Computed values

gas-phase reaction CF4 → CF3 + F
functional: CCSD(T)//PBE0-D3(BJ)
BDE_298: 540.4 kJ/mol

the aqueous conversion of [RuO2F3(H2O)]⁻ (octahedral, triplet) to [RuO2F3]⁻ (trigonal bipyramidal, triplet), balanced by liquid water
functional: ωB97M-V/SMD//B3LYP-D4 with 12 explicit outer waters and a learned potential's vibrations
remark: not checked against measurements; unsure by about 10 kJ/mol
standard Gibbs free energy change at 25 °C: 16.0 kJ/mol

interstitial N2 in a-In2O3, next to a void, where at charge 0 it settles as molecular N2, both N atoms lacking metal bonds, Fermi level at the bottom of the conduction band, N2 gas as the reference state
functional: DFT-r2SCAN
remark: a learned potential made the glass; not checked against measurements; without dispersion; one site in one model
formation energy in charge state 0: 0.76 eV

gas-phase electron-impact dissociative ionization Li(O2CH) + e⁻ → Li⁺ + O2CH + 2e⁻
functional: r2SCAN-D4//ωB97X-D3(BJ)
remark: not checked against measurements
0 K thermochemical threshold energy: 10.35 eV